With HSE06, we obtain for Mg2GaPN4 [Pmn21] a shear modulus (Hill average) of 92.27 GPa, a Young's modulus (Hill average) of 235.1 GPa, a Poisson's ratio (Hill average) of 0.274, a longitudinal speed of sound in a polycrystal of 8.729 km/s, a transverse speed of sound in a polycrystal of 4.868 km/s and an elastic Debye temperature of 726.8 K.

With PET-OMat-S (machine-learned potential), we obtain for ordered Cd₀.₂Hg₀.₈S₀.₂Se₀.₈ [I4̄m2, no. 119] a shear modulus (Hill average) of 14.96 GPa, a Young's modulus (Hill average) of 40.22 GPa, an elastic constant C11 of 69.08 GPa, an elastic constant C12 of 23.28 GPa, an elastic constant C13 of 37.65 GPa and an elastic constant C33 of 53.31 GPa.

With SevenNet-0 (machine-learned potential), we obtain for C1 N4 Na4 Si1 [C2/m, no. 12] (remark: doubtful) a shear modulus (Hill average) of 21.67 GPa, a Young's modulus (Hill average) of 55.38 GPa, a highest zone-centre vibration of the computed cell of 1991 cm⁻¹, an energy of mixing from Na2CN2 and Na2SiN2 in the C2/m structure of 16.30 meV/atom, a Poisson's ratio (Hill average) of 0.278 and a longitudinal speed of sound in a polycrystal of 5.802 km/s.

Calculations on Hf2Ta2NbC5 [I4/mmm] with SevenNet-l3i5 (machine-learned potential) yield a shear modulus (Hill average) of 164.8 GPa, a Young's modulus (Hill average) of 412.9 GPa, an elastic constant C11 of 491.2 GPa, an elastic constant C12 of 229.3 GPa, an elastic constant C13 of 121.8 GPa and an elastic constant C33 of 579.1 GPa.

With PBEsol, we obtain for YCuSTe [P21/c] a shear modulus (Hill average) of 35.09 GPa, a Young's modulus (Hill average) of 90.84 GPa, a Poisson's ratio (Hill average) of 0.295, a longitudinal speed of sound in a polycrystal of 4.392 km/s, a transverse speed of sound in a polycrystal of 2.370 km/s and an elastic Debye temperature of 286.7 K.

Calculations on As2 Cr1 La1 [R3̄m, no. 166] with MACE-MPA-0 (machine-learned potential) yield a shear modulus (Hill average) of 40.95 GPa, a Young's modulus (Hill average) of 102.7 GPa, an elastic constant C11 of 128.5 GPa, an elastic constant C12 of 32.94 GPa, an elastic constant C13 of 53.72 GPa and an elastic constant C33 of 91.05 GPa.

Calculations on Al2 Bi3 Cd3 Ga1 Te3 [Cm, no. 8] with SevenNet-l3i5 (machine-learned potential) yield a shear modulus (Hill average) of 11.05 GPa, a Young's modulus (Hill average) of 30.03 GPa, a highest zone-centre vibration of the computed cell of 260.1 cm⁻¹, an energy of mixing from CdAlBiTe and CdGaBiTe in the R3m structure of 1.210 meV/atom, a Poisson's ratio (Hill average) of 0.359 and a longitudinal speed of sound in a polycrystal of 2.938 km/s.

With PBEsol, we obtain for Ba2 Cu2 O3 [C2/m, no. 12] a shear modulus (Hill average) of 17.92 GPa, a Young's modulus (Hill average) of 48.18 GPa, a Poisson's ratio (Hill average) of 0.344, a longitudinal speed of sound in a polycrystal of 3.806 km/s and a transverse speed of sound in a polycrystal of 1.855 km/s.

With MACE-MPA-0 (machine-learned potential), we obtain for Lu2Ge2O7 [C2/m] a shear modulus (Hill average) of 53.29 GPa, a Young's modulus (Hill average) of 142.1 GPa, a Poisson's ratio (Hill average) of 0.333, a longitudinal speed of sound in a polycrystal of 5.642 km/s, a transverse speed of sound in a polycrystal of 2.824 km/s and an elastic Debye temperature of 394.0 K.

With r2SCAN, we obtain for GaAl3As2SbP [Pm] a shear modulus (Hill average) of 43.43 GPa, a Young's modulus (Hill average) of 108.5 GPa, an energy of mixing from GaAl3As2Sb2 and GaAl3As2P2 in the Pm structure of 28.76 meV/atom, a Poisson's ratio (Hill average) of 0.249, a Vickers hardness (empirical estimate) of 6.559 GPa and a longitudinal speed of sound in a polycrystal of 5.722 km/s.

Calculations on Au2 Ge1 In3 Mg3 [Cm, no. 8] with MACE-MPA-0 (machine-learned potential) yield a shear modulus (Hill average) of 7.96 GPa, a Young's modulus (Hill average) of 22.66 GPa, a highest zone-centre vibration of the computed cell of 223.7 cm⁻¹, a Poisson's ratio (Hill average) of 0.423, a longitudinal speed of sound in a polycrystal of 2.854 km/s and a transverse speed of sound in a polycrystal of 1.043 km/s.

With MACE-MPA-0 (machine-learned potential), we obtain for Ca2 Ga6 Zn1 [C2/m, no. 12] a shear modulus (Hill average) of 18.28 GPa, a Young's modulus (Hill average) of 48.02 GPa, a Poisson's ratio (Hill average) of 0.313, a longitudinal speed of sound in a polycrystal of 3.595 km/s, a transverse speed of sound in a polycrystal of 1.875 km/s and an elastic Debye temperature of 230.1 K.

Calculations on C4 Ta2 W1 Zr1 [I4̄m2, no. 119] with PET-MAD-S 1.6 (machine-learned potential) yield a shear modulus (Hill average) of 142.6 GPa, a Young's modulus (Hill average) of 363.9 GPa, an elastic constant C11 of 606.8 GPa, an elastic constant C12 of 103.4 GPa, an elastic constant C13 of 95.70 GPa and an elastic constant C33 of 634.4 GPa.

With SevenNet-l3i5 (machine-learned potential), we obtain for Co1 Fe4 Sb4 [I4/m, no. 87] a shear modulus (Hill average) of 13.63 GPa, a Young's modulus (Hill average) of 38.47 GPa, an elastic constant C11 of 91.72 GPa, an elastic constant C12 of 78.74 GPa, an elastic constant C13 of 53.85 GPa and an elastic constant C33 of 97.79 GPa.

With PET-MAD-S 1.6 (machine-learned potential), we obtain for ordered Ca₂IrRhAl₀.₅Ga₀.₅ [C2, no. 5] a shear modulus (Hill average) of 40.50 GPa, a Young's modulus (Hill average) of 105.0 GPa, a highest zone-centre vibration of the computed cell of 357.6 cm⁻¹, an energy of mixing from Ca2IrRhGa and Ca2IrRhAl in the Imm2 structure of -0.809 meV/atom, a Poisson's ratio (Hill average) of 0.297 and a longitudinal speed of sound in a polycrystal of 4.510 km/s.

With PBEsol, we obtain for MgCu2GeSe4 [I-42m] a shear modulus (Hill average) of 22.87 GPa, a Young's modulus (Hill average) of 61.35 GPa, an elastic constant C11 of 84.36 GPa, an elastic constant C12 of 58.12 GPa, an elastic constant C13 of 54.01 GPa and an elastic constant C33 of 79.49 GPa.